At the r2SCAN molecular dynamics level, a lattice Si atom given an initial recoil energy in elemental silicon in Fd-3m (4 Si nearest neighbours, 144-atom supercell at 0 K, initial velocity ~3° from [211] and 22° from the vector to one of those neighbours, aimed to miss the Si atom 2.2 Å ahead by 0.9 Å) (remark: not checked against measurements; may be too low, as the damage wasn't relaxed; from the kinematics of one head-on collision with a free atom) shows a kinematic threshold energy E_th of incident H ions for any lasting lattice damage of 112 eV, a kinematic threshold energy E_th of incident He ions for any lasting lattice damage of 34.3 eV, a kinematic threshold energy E_th of incident B ions for any lasting lattice damage of 18.7 eV, a kinematic threshold energy E_th of incident F ions for any lasting lattice damage of 15.6 eV, a kinematic threshold energy E_th of incident Ar ions for any lasting lattice damage of 15.5 eV and a kinematic threshold energy E_th of incident As ions for any lasting lattice damage of 18.9 eV.
According to r2SCAN molecular dynamics, a lattice Al atom given an initial recoil energy in aluminium nitride in P6_3mc (wurtzite structure, bonded to 4 N, 192-atom cell at 0 K, kicked along [-0.7 1 -0.3 0.12], 50° from pointing at a bonded neighbour, on a line that passes 0.8 Å from the Al atom 3.0 Å ahead) (remark: not checked against measurements; from the kinematics of one head-on collision with a free atom) has a kinematic threshold energy E_th of incident H ions for any lasting lattice damage of 269 eV, a kinematic threshold energy E_th of incident He ions for any lasting lattice damage of 83.1 eV, a kinematic threshold energy E_th of incident B ions for any lasting lattice damage of 45.8 eV, a kinematic threshold energy E_th of incident F ions for any lasting lattice damage of 38.6 eV, a kinematic threshold energy E_th of incident Ar ions for any lasting lattice damage of 38.9 eV and a kinematic threshold energy E_th of incident As ions for any lasting lattice damage of 48.0 eV.
At the r2SCAN molecular dynamics level, a recoiling Ge atom in Ge in Fd-3m (bonded to 4 Ge, 144-atom cell at 0 K, kicked along [-1 -0.52 -0.09], 43° from pointing at a bonded neighbour, on a line that passes 1.2 Å from the Ge atom 3.8 Å ahead) (remark: not checked against measurements; from the kinematics of one head-on collision with a free atom) shows a kinematic threshold energy E_th of incident H ions for any lasting lattice damage of 304 eV, a kinematic threshold energy E_th of incident He ions for any lasting lattice damage of 82.8 eV, a kinematic threshold energy E_th of incident B ions for any lasting lattice damage of 36.4 eV, a kinematic threshold energy E_th of incident F ions for any lasting lattice damage of 24.9 eV, a kinematic threshold energy E_th of incident Ar ions for any lasting lattice damage of 17.9 eV and a kinematic threshold energy E_th of incident As ions for any lasting lattice damage of 16.4 eV.
According to r2SCAN molecular dynamics, a lattice Ge atom given an initial recoil energy in ordered Si0.5Ge0.5 in F-43m ([0.32 -0.48 1] recoil in a 144-atom cell at 0 K, 4-fold Si coordination, launched 26° from the vector to a bonded neighbour, initial line of flight passing 1.1 Å from the Si atom 2.2 Å ahead) (remark: not checked against measurements; from the kinematics of one head-on collision with a free atom) has a kinematic threshold energy E_th of incident H ions for any lasting lattice damage of 304 eV, a kinematic threshold energy E_th of incident He ions for any lasting lattice damage of 82.8 eV, a kinematic threshold energy E_th of incident B ions for any lasting lattice damage of 36.4 eV, a kinematic threshold energy E_th of incident F ions for any lasting lattice damage of 24.9 eV, a kinematic threshold energy E_th of incident Ar ions for any lasting lattice damage of 17.9 eV and a kinematic threshold energy E_th of incident As ions for any lasting lattice damage of 16.4 eV.
At the r2SCAN molecular dynamics level, a lattice C atom given an initial recoil energy in carborundum in F-43m (4 Si nearest neighbours, 184-atom supercell at 0 K, initial velocity ~3° from [111] and 68° from the vector to one of those neighbours, aimed to miss the Si atom 3.2 Å ahead by 1.6 Å) (remark: not checked against measurements; from the kinematics of one head-on collision with a free atom) shows a kinematic threshold energy E_th of incident H ions for any lasting lattice damage of 68.9 eV, a kinematic threshold energy E_th of incident He ions for any lasting lattice damage of 26.3 eV, a kinematic threshold energy E_th of incident B ions for any lasting lattice damage of 19.8 eV, a kinematic threshold energy E_th of incident F ions for any lasting lattice damage of 20.8 eV, a kinematic threshold energy E_th of incident Ar ions for any lasting lattice damage of 27.7 eV and a kinematic threshold energy E_th of incident As ions for any lasting lattice damage of 41.4 eV.
At the r2SCAN molecular dynamics level, a recoiling O atom in MgO in Fm-3m (bonded to 6 Mg, 184-atom cell at 0 K, kicked about 3° off [111], 53° from pointing at a bonded neighbour, on a line that passes 0.2 Å from the Mg atom 3.6 Å ahead) (remark: this method missed its lab check in oxides; from the kinematics of one head-on collision with a free atom) shows a kinematic threshold energy E_th of incident H ions for any lasting lattice damage of 289 eV, a kinematic threshold energy E_th of incident He ions for any lasting lattice damage of 101 eV, a kinematic threshold energy E_th of incident B ions for any lasting lattice damage of 67.0 eV, a kinematic threshold energy E_th of incident F ions for any lasting lattice damage of 65.0 eV, a kinematic threshold energy E_th of incident Ar ions for any lasting lattice damage of 79.0 eV and a kinematic threshold energy E_th of incident As ions for any lasting lattice damage of 111 eV.
According to r2SCAN molecular dynamics, a lattice Al atom given an initial recoil energy in aluminium oxide (corundum phase, site bonded to 6 oxygen atoms, 190-atom box at 0 K, knock-on in the [1 -0.1 -0.9 0.02] direction, 42° from head-on with a bonded neighbor, initial line of flight missing the aluminum atom 2.8 Å ahead by 0.5 Å) (remark: this method missed its lab check in oxides; from the kinematics of one head-on collision with a free atom) has a kinematic threshold energy E_th of incident H ions for any lasting lattice damage of 611 eV, a kinematic threshold energy E_th of incident He ions for any lasting lattice damage of 188 eV, a kinematic threshold energy E_th of incident B ions for any lasting lattice damage of 104 eV, a kinematic threshold energy E_th of incident F ions for any lasting lattice damage of 87.4 eV, a kinematic threshold energy E_th of incident Ar ions for any lasting lattice damage of 88.1 eV and a kinematic threshold energy E_th of incident As ions for any lasting lattice damage of 109 eV.
According to r2SCAN molecular dynamics, a lattice O atom given an initial recoil energy in hafnium dioxide (monoclinic baddeleyite structure, axes a < b < c, β = 99°, bonded to 3 Hf, 192-atom cell at 0 K, kicked about 3° off the line of one of its bonds, away from that neighbour, 33° from pointing at a bonded neighbour, 112° from the c axis, on a line that passes 1.0 Å from the O atom 2.3 Å ahead) (remark: this method missed its lab check in oxides; from the kinematics of one head-on collision with a free atom) has a kinematic threshold energy E_th of incident H ions for any lasting lattice damage of 127 eV, a kinematic threshold energy E_th of incident He ions for any lasting lattice damage of 44.4 eV, a kinematic threshold energy E_th of incident B ions for any lasting lattice damage of 29.5 eV, a kinematic threshold energy E_th of incident F ions for any lasting lattice damage of 28.6 eV, a kinematic threshold energy E_th of incident Ar ions for any lasting lattice damage of 34.8 eV and a kinematic threshold energy E_th of incident As ions for any lasting lattice damage of 49.0 eV.